Computed values

With HSE06, we obtain for KLuTiO₄ (P2₁/m) a calculated smallest direct band-gap energy Eg,dir of 4.07 eV and a density of 5.80 g/cm³.

Calculations on CsVO₂F₂ (Amm2) with HSE06 yield a calculated smallest direct band-gap energy Eg,dir of 4.61 eV.

With HSE06, we obtain for PtSnI₆ (R3) a calculated smallest direct band-gap energy Eg,dir of 1.30 eV.

With r²SCAN+U, we obtain for RaPaUO₆ (P4/nmm) a calculated smallest direct band-gap energy Eg,dir of 2.51 eV.